Simulation summary

According to r²SCAN+rVV10 with HSE06 band edges, R3c ZnSnO3(11-20) on Pnma GdGaO3(001) (remark: 4f levels left out) has a valence-band edge of ZnSnO3 above that of GdGaO3 of 0.214 eV and a conduction-band edge of ZnSnO3 above that of GdGaO3 of -2.46 eV. According to r²SCAN+rVV10 with HSE06 band edges, the SrS(100)/SrCaSi(100) interface has a valence-band edge of SrS above that of SrCaSi of -2.80 eV and a conduction-band edge of SrS above that of SrCaSi of -0.224 eV.